Calculated properties

GGA-PBEsol predicts that AlVC2 (space group P3m1) (under +2% of biaxial strain in the (0001) plane (on the ordered crystal's own axes)) has an average DOS within approximately ±0.4 eV of the Fermi level of 0.355 states/eV per atom.
GGA-PBE gives the (111) surface of NiAg3 (space group Pm-3m) (6.8 Å film) (remark: doubtful) an average DOS within approximately ±0.2 eV of the Fermi level of 0.519 states/eV per atom.